Calculated properties

yellow thallium iodide, 2D sheet, 1 layer by HSE06@PBE => calculated direct gap Eg,dir 3.398 eV; vs lab value: bulk TlI (Cmcm): band gap 2.8 eV